Q: What does rev-vdW-DF2 give for an adsorption layer of NH$_2$ on the (10$\bar{1}$1) facet of epsilon-phase TaN with nitrogen termination (lateral cell area: 1.12 nm²) (remark: not checked against measurements; the surface itself rearranges)?
A: The integral formation energy per adsorbate at 11.6 nm⁻², NH$_3$(g)/H$_2$(g) references is -0.80 eV.

Q: What does ωB97X-D3(BJ) give for gaseous TeO2(OH)2 (name: dihydroxodioxotellurium)?
A: The q$_{Hirshfeld}$(Te) is 0.91 e, the Hirshfeld atomic charge of each terminal O bound to the Te centre is -0.39 e and the q$_{Hirshfeld}$ per OH ligand is -0.07 e.

Task: estimate the HSE06 result for interstitial N next to interstitial N in 4H-SiC [P63mc] (4H polytype, charge +1, spin 1/2, about C1 symmetry, nucleus: Si with 4 C at 1.85 to 1.90 Å, 2.77 Å from the atom with the most spin) (remark: this charge is never the stable one; the isotropic part lacks core polarization).
Answer: ²⁹Si principal hyperfine coupling constant (smallest in magnitude) -80.9 MHz, ²⁹Si A-tensor principal component of second-largest magnitude -81.1 MHz and largest-magnitude principal component of A(²⁹Si) -125 MHz

Task: estimate the transition-state theory on r2SCAN+rVV10 result for the reaction O-H* + Ru(acac)3 → O-Ru(acac)2* + Hacac (Ru(acac)3 = tris(acetylacetonato)ruthenium) at a full inhibitor layer of bis(dimethylamino)dimethylsilane (bound by SiMe2(NMe2)2 + H* → SiC4H12N* + C2H7N; 0.7 per nm²) on methyl-functionalized amorphous SiO$_2$ (model of SiOCH) with 2.8 Si-CH$_3$/nm² and 1.4 OH/nm² (surface cell area 1.45 nm², p = 10 Pa) (remark: not checked against measurements; crowded by its periodic images; one patch of a glass that a learned potential made; the slab may have a lower form; with estimated vibrations).
Answer: Arrhenius activation energy at 250 °C, relative to the adsorbed state 2.50 eV, log10 of the pre-exponential factor for the reaction from the adsorbed state in s⁻¹ at 250 °C 10.5 and log10 k$_{fwd}$ (k$_{fwd}$ in s⁻¹, adsorbed reactant) at 250 °C -13.6

Q: What does r2SCAN+rVV10 give for a free-standing (010) film of 6 cation layers cut from monoclinic (P21/c) Hf0.5Zr0.5O2 (Hf and Zr in alternate planes, with 1 × (O replaced by 2 F) on each face per 27 Å² cell) (remark: not checked against measurements)?
A: The cation Bader charge averaged over cation layer 1 (layer 1 at the face with the higher vacuum level) is 2.68 e, the cation Bader charge averaged over cation layer 2 (layer 1 at the face with the higher vacuum level) is 2.66 e, the cation Bader charge averaged over cation layer 3 (layer 1 at the face with the higher vacuum level) is 2.66 e, the cation Bader charge averaged over cation layer 4 (layer 1 at the face with the higher vacuum level) is 2.66 e, the cation Bader charge averaged over cation layer 5 (layer 1 at the face with the higher vacuum level) is 2.66 e and the cation Bader charge averaged over cation layer 6 (layer 1 at the face with the higher vacuum level) is 2.68 e.

Q: What does optB88-vdW//rev-vdW-DF2 give for the reaction Rh(CH2CHCH2)3* → Rh(CH2CHCH2)2(CH2CHCH)* + H* on Al/Rh-terminated RhAl(110) (remark: this method puts whole depositions too far uphill)?
A: The ΔE$_{rxn}$ (species adsorbed separately) is -1.44 eV.

Task: estimate the HSE06-D3(BJ)//r2SCAN+rVV10 result for the reaction GeH4(g) + H* → GeH3* + H2(g) (exchange with a surface group; the molecule's H atom bonds to the surface group's H atom, and the rest of the molecule stays on the surface) at a surface Ga atom on H-covered GaN(0001) surface (0.75 ML H coverage, 1.05 nm² surface cell) (remark: not checked against measurements).
Answer: E$_{ads}$ before reaction (negative = bound) -0.75 eV, energy change on going from the separated reactants to the separated products -0.57 eV, reaction energy from separated reactants to adsorbed products, before desorption -0.81 eV and desorption energy of the gas-phase product 0.24 eV

Q: What does r2SCAN on r2SCAN+rVV10 geometries give for a free-standing (111) slab of polar orthorhombic (Pca21) HfO$_2$ with 3 cation layers (unpassivated film, lattice optimized in the film plane, pre-relaxation areas, c is the polar axis) (remark: not checked against measurements)?
A: The bulk energy of the parent phase with respect to monoclinic P21/c bulk is 61.7 meV per cation and the vacuum level on the side the polarization points toward minus that on the opposite side is -1.39 eV.

Task: estimate the scalar-relativistic MP2 result for a single gas-phase pair of neutral Pd and Os atoms (lowest-energy state found, zero impact parameter, as a function of c.m. collision energy) (remark: not checked against measurements; lacks spin-orbit coupling, which matters here).
Answer: distance of closest approach r$_0$ at E = 30 eV 1.427 Å and distance of closest approach r$_0$ at E = 100 eV 1.185 Å

Task: estimate the LAK on r2SCAN geometries result for a Zn atom (neighbours O at 1.95, 1.95, 1.97 and 2.00 Å; nearest metal Zn at 2.77 Å; 2.76 Å from the defect) at interstitial H (charge 0; as H on metal; nearest metals Zn at 1.7 Å, Zn at 1.7 Å, Zn at 2.6 Å, Zn at 2.8 Å and Zn at 2.9 Å) in amorphous In-Zn oxide (In:Zn = 1:5) (remark: a learned potential made the glass; this form is never the stable one in HSE06).
Answer: s-like net spin within the atom's PAW radius -0.002 electrons, α minus β p-electron population in the atom's PAW sphere -0.002 electrons and d-orbital spin population in the atom's PAW sphere 0.001 electrons

Q: What does rev-vdW-DF2 give for I atom transfer from adsorbed WO$_2$I to the Si-terminated (112) surface of tetragonal WSi$_2$, leaving WO$_2$* (remark: this method puts whole depositions too far uphill; the surface itself rearranges)?
A: The ΔE$_{rxn}$ (species adsorbed separately) is 0.04 eV.

Task: estimate the PBEsol ΔSCF on r2SCAN+rVV10 geometries result for a Cl atom (in Cl2Ti; bonded to Ti, and to Ru of the surface; one of 2 alike) of the adsorbed product of the step TiCl3* → TiCl2* + Cl* (earlier: TiCl4 dissociates at its bond to Cl) on bare Ru(0001) slab (coverage 0.99 × 10¹⁴ cm⁻²) (remark: not checked against measurements; the product may have lower forms).
Answer: Cl 2p3/2 binding energy shift relative to Cl bonded to Ti in gas-phase TiCl$_4$ (work function of the adsorbate-free surface added) -2.16 eV

Q: What does r2SCAN + Boltzmann transport with a constant mean free path give for 6R-CaGe2 [R-3m] (r2SCAN structure) (remark: not checked against measurements)?
A: The orbital magnetoresistance with the field perpendicular to the current (three-axis average, field × mean free path = 100 T nm) is 2.5 %, the orbital magnetoresistance with the field perpendicular to the current (three-axis average, field × mean free path = 1000 T nm) is 110 %, the three-axis-averaged longitudinal orbital magnetoresistance at Bλ = 100 T·nm is 0.82 % and the three-axis-averaged longitudinal orbital magnetoresistance at Bλ = 1000 T·nm is 19 %.

Q: What does PBE0-D3(BJ) give for the gas-phase reaction Ir(thd)(cod) → Ir(thd) + cod (cod: 1,5-cyclooctadiene, thd: 2,2,6,6-tetramethyl-3,5-heptanedionato)?
A: The shortest Ir-C bond length to the leaving ligand in the reactant is 2.080 Å, the longest Ir-C contact to the leaving ligand before dissociation, in the reactant is 2.093 Å, the total Wiberg-Mayer bond order to the leaving ligand is 2.37, the QTAIM charge of the leaving ligand in the reactant is -0.18 e and the D$_e$ (frozen fragment geometries) is 678 kJ/mol.

Q: What does r²SCAN give for grain-boundary Si in fcc Cu, S11 (113)[1$\bar{1}$0] symmetric tilt boundary (substitutional at the most compressed Cu site, one solute per 0.85 nm²) (remark: this method missed its lab check)?
A: The solute segregation energy, referenced to a substitutional site in bulk Cu (negative values favour segregation) is 0.00 eV.

Q: What does B2GP-PLYP-D3(BJ)//ωB97X-D3(BJ) give for the gas-phase dissociative electron attachment e⁻ + Hf(SiMe3)(OMe)3 → Hf(OMe)3 + SiMe3⁻ (remark: not checked against measurements)?
A: The E$_{th}$ (thermochemical, 0 K) is 2.10 eV.

Task: estimate the r2SCAN+rVV10 result for the reaction [C4H4N]* + MoCl5 → Cl* + [C4H4N]MoCl4* at a full inhibitor layer of pyrrole (bound by pyrrole → C4H4N* + ½ H2; 4.6 per nm²) on Mo(110) (clean surface) (slab cell with a surface area of 1.54 nm²) (remark: not checked against measurements).
Answer: adsorbed-product state energy with respect to the isolated reactants -1.75 eV

Q: What does TASK give for vacant O site near the boundary between non-crystalline ZrO$_2$ and non-crystalline Al$_2$O$_3$ (4-coordinated site (all Zr) in amorphous ZrO$_2$, 1.8 Å away from interface 1) (remark: one site in one model; the glass itself may hold the carrier; the same calculation in HSE06 missed its lab check)?
A: The defect level (+1/0) above E$_V$ of a-ZrO$_2$ is 4.16 eV.

Task: estimate the r²SCAN result for an O atom (bonded to 1 In, 1 Ga and 2 Zn at 1.84 to 2.36 Å) in amorphous InGaZnO4 (cooled at 3 K/ps) (defect-free, quenched sample 4) (remark: such values missed their lab check; a learned potential made the glass).
Answer: ¹⁷O quadrupole coupling constant (C_Q) -3.87 MHz and asymmetry parameter η of the electric field gradient tensor 0.60

Task: estimate the LAK result for half-Heusler PdMgSb [F$\bar{4}$3m] (at the r2SCAN equilibrium geometry).
Answer: average carrier speed at the Fermi level 9.29 ×10⁵ m/s

Task: estimate the HSE06 on r2SCAN geometries result for an O atom (bonded to 1 In and 3 Zn; 3.54 Å from the defect) at an O vacancy (charge +2; the missing O was bonded to 1 In, 1 Ga and 2 Zn; nearest metals Zn at 2.4 Å, In at 2.4 Å, Zn at 2.6 Å, Ga at 2.8 Å and Ga at 3.6 Å) in amorphous oxide with a metal composition of In:Ga:Zn = 1:1:2 (remark: such values missed their lab check; a learned potential made the glass; includes a lasting rearrangement of the glass).
Answer: ¹⁷O quadrupole coupling constant (C_Q) 3.46 MHz

Q: What does harmonic transition-state theory on RPBE//rev-vdW-DF2 give for H$_2$O* + I* → HI* + OH* on γ-TiAl(110) (Al termination)?
A: The log10 k$_b$ (s⁻¹ per site, unit coverages) at 300 °C is 11.0.

Q: What does B2GP-PLYP-D3(BJ)//ωB97X-D3(BJ) give for the gas-phase ion-pair formation e⁻ + TaHF → TaH⁺ + F⁻ + e⁻ (remark: not checked against measurements; a ground state's spin is unsure)?
A: The E$_{th}$ (thermochemical, 0 K) is 10.21 eV.

Q: What does ωB97M-V//r2SCAN+rVV10 give for the reaction [CH3O3S]* + Mo(CO)6 → [CH3O3S]Mo(CO)5* + CO at a full inhibitor layer of methanesulfonic acid (bound by MeSO3H + OH* → CH3SO3* + H2O; 3.6 per nm²) on amorphous Al$_2$O$_3$ film surface with an areal OH density of 7.2/nm² (slab cell with a surface area of 1.11 nm²) (remark: not checked against measurements; one patch of a glass that a learned potential made; the slab has a lower form)?
A: The E$_{TS}$ relative to the separated reactants is 0.84 eV, the ΔE‡ (from the adsorbed state) is 1.45 eV, the adsorbed-product state energy with respect to the isolated reactants is 0.30 eV and the ΔE$_r$ for non-interacting reactants going to non-interacting products is 0.49 eV.